samarium chromite (space group Pnma, No. 62); r²SCAN+U; D_calc: 7.34 g/cm3; formation energy with respect to competing phases: -99 meV atom⁻¹ [measured: density 7.352 g/cm³ (perovskite, from unit-cell volume)]
Pd5ZnSe (space group P4/mmm, No. 123), (001) surface plane; r2SCAN; H adsorption energy (r2SCAN): -0.74 eV; adsorption energy of CO calculated with the r²SCAN functional: -1.88 eV; r2SCAN adsorption energy of H relative to that of CO: 1.14 eV
Mo3C2 (space group R-3c), temperature: 1600; PET-MAD, by classical dynamics at 300 K; linear thermal expansion coefficient at 300 K from molecular dynamics with a universal interatomic potential: 8.1 ×10⁻⁶ K⁻¹
Ni3Pt4 (space group R3, No. 146); r2SCAN; D_calc: 16.70 g/cm3; formation energy with respect to competing phases: 48 meV atom⁻¹; cohesive energy: 5.32 eV per atom; electronic DOS g(E_F): 0.98 per eV per atom
Ba24Te15SeO72 (space group P3m1); HSE06; calculated fundamental gap including spin–orbit effects: 4.38 eV
La3Ni4Si4 (space group Immm, No. 71); r2SCAN; volume: 18.5 Å3/atom
TiCrC2 (space group R-3m, No. 166); r2SCAN; D_calc: 5.45 g/cm3; formation energy with respect to competing phases: 67 meV atom⁻¹; cohesive energy: 6.27 eV per atom; electronic DOS g(E_F): 0.49 per eV per atom
Rb4SiS4 (space group P42/nmc); r²SCAN+rVV10; volume: 31.0 Å3/atom
Ag2GeTe2S (space group Cmc21); r²SCAN+rVV10; volume: 27.4 Å3/atom
Ti3AlC4 (space group Pm-3m, No. 221), isolated Nb solute atom; r2SCAN; E_sol(Nb): -3.81 eV; E_sol(Nb) at the solubility limit: -2.21 eV; ΔV_rel(Nb): 3.1 Å³
α-zirconium oxide phosphate, (201) surface plane; r2SCAN; specific surface energy: 0.79 J m-2
Ni2TiSi (space group Fm-3m); r2SCAN; formation energy per atom: -0.64 eV per atom
monoclinic zirconia (space group P21/c, No. 14), Zr-site Nb; r²SCAN, against HSE06's band edges; depth of the donor charge transition level from the CBM: 1.43 eV; acceptor ionization energy: 4.29 eV; deepest defect level measured from the nearest band edge: 1.43 eV
SrSmAl3O7 (space group Cmm2, No. 35), (100) surface plane; r2SCAN; specific surface energy: 1.72 J m-2
TlScZrSe5 (space group Cmcm, No. 63); r²SCAN+rVV10; formation energy per atom: -1.33 eV per atom
Zr2Rh5ZnB2 (space group P4/mbm); r2SCAN; D_calc: 9.72 g/cm3; formation energy with respect to competing phases: 1 meV atom⁻¹; cohesive energy: 6.08 eV per atom; electronic DOS g(E_F): 0.28 per eV per atom
LaMg5Ni2 (space group Immm, No. 71), (103) surface plane; RPBE; DFT-RPBE adsorption energy E_ads of H: -0.50 eV; DFT-RPBE adsorption energy E_ads of S: -2.20 eV; ΔE_H* − ΔE_S* (RPBE): 1.70 eV
Rb2Cu2SnTe4 (space group Ibam, No. 72), neutral vacancy on the Cu sublattice; r²SCAN+rVV10; change in total supercell magnetisation on introducing a vacancy: 0.00 μB
Pb4TeCl6 (space group Imm2, No. 44); r²SCAN+rVV10; volume: 27.5 Å3/atom
Ag2CdSnSe2S2 (space group C2, No. 5); r2SCAN; clamped-ion permittivity ε_∞ computed with the r2SCAN functional: 7.97
Ca6TiO8 (space group Fm-3m, No. 225); r²SCAN+U; D_calc: 3.31 g/cm3; formation energy with respect to competing phases: 12 meV atom⁻¹
MgZn7(O2)8 (space group R-3, No. 148); r²SCANh; magnetization M: 0.00 μB/atom
SrSiO3 (space group P-1); r2SCAN; clamped-ion permittivity ε_∞ computed with the r2SCAN functional: 2.73
PrNi2Si2 (space group I4/mmm, No. 139); r2SCAN; lowest energy change on exchanging the positions of two dissimilar atoms: 1.87 eV